1. Dion–Jacobson Nb3Sr2RbO10, n-type conduction: r2SCAN + spin-orbit coupling Seebeck coefficient at 300 K (doping 1e+18 per cm³) -434 μV/K, Seebeck coefficient at 300 K (doping 1e+19 per cm³) -235 μV/K, Seebeck coefficient at 300 K (doping 1e+20 per cm³) -58 μV/K